DFT results

WC predicts that K<sub>2</sub>AgAuS<sub>2</sub> [P-6m2, no. 187] has a volume of 24.4 Å³ per atom.
HSE06+D3 gives Ga<sub>5</sub>Al<sub>3</sub>Te<sub>3</sub>Se<sub>5</sub> [P3m1, no. 156] (at a pressure of 0.5 GPa) a volume of 26.7 Å³ per atom.
PBEsol predicts that YRuIr [Imma, no. 74] (-2.4% (001) biaxial strain) has a calculated band gap of 0.00 eV.
HSE06 gives Ta<sub>3</sub>Ni [Pm-3n, no. 223] (remark: doubtful: it includes the strain energy of another functional's geometry) a formation energy of -0.04 eV per atom.
PBEsol gives Ni<sub>2</sub>MnGa [Fm-3m, no. 225] a volume of 11.7 Å³ per atom.
SCAN+rVV10 gives YAgSe2 [C2/m] (remark: doubtful) a mean electron effective mass of 0.85 electron masses.
PBEsol gives Mn3CoFe6Ni6 [I4mm] a density of states within about 0.4 eV of the Fermi level of 1.249 states/eV per atom, a spin polarisation near the Fermi level of 8.41 % and a largest spin moment on one atom of 2.929 μB.
MACE-MPA-0 (machine-learned potential) predicts that Hf<sub>4</sub>S<sub>6</sub>SeTe [P3m1, no. 156] (remark: doubtful: it includes the strain energy of another functional's geometry) has a formation energy of -1.45 eV per atom.